formula & space group & method & remark & B/G ratio & longitudinal speed of sound [km/s] & transverse acoustic velocity [km/s] & average acoustic velocity [km/s] & T$_{Debye}$ [K] & lower limit of lattice thermal conductivity [W m-1 K-1] \\
\hline
Ga2VMoO6 & C2/c & r2SCAN+U & - & 3.02 & 6.52 & 3.12 & 3.51 & 453 & 1.3 \\
monoclinic AlGa$_{2}$Zr$_{2}$ & C2/m & r2SCAN & metallic, and in good metals electrons carry most of the heat & 1.59 & 5.90 & 3.45 & 3.82 & 432 & 1.0 \\
rhombohedral As$_{3}$PS$_{4}$Y$_{8}$ & R-3m & r2SCAN & metallic, and in good metals electrons carry most of the heat & 1.49 & 5.80 & 3.45 & 3.82 & 402 & 0.88 \\
rhombohedral Pd$_{3}$Te$_{4}$ & R-3m & r2SCAN+rVV10 & metallic, and in good metals electrons carry most of the heat & 2.57 & 3.42 & 1.73 & 1.94 & 202 & 0.47 \\